Computed values

## Ag2Al6AsP3S4 [Pmc21]
derived from a search for surface states (r2SCAN) results
share of the crystal's semilocal gap that the face keeps: 98 %

## Mn2Fe7Si3 [P-1]
r²SCAN results
volume: 12 Å³ per atom

## LiNiAu6 [Fm-3m], (111) surface
r²SCAN results
remark: on the NiAu3 side of (111), with the saddle 0.12 eV below the gas
barrier to splitting gaseous H2 in r2SCAN: 0 eV

## Ag₃B₅O₉ [P2₁2₁2₁]
r²SCAN results
shear modulus: 47 GPa
Young's modulus: 119 GPa

## MoReO₆ [P4/mmm]
r²SCAN results
volume: 13 Å³ per atom

## Ta₇V₁₂WS₃₈ [P3]
r²SCAN results
remark: the magnetic order is undecided
largest atomic moment: 1.55 μB
magnetisation: 0.24 T
size of the spin polarisation at Fermi level: 92 %
lead of parallel spins over the best other order: -1 meV per magnetic atom

## KRh₂Sb₂ [I4/mmm]
r2SCAN+rVV10 results
magnetic moment: 0.0 μB per atom

## K7Ba8CuNb8S32 [P1]
HSEsol results
magnetic moment: 0.0 μB per atom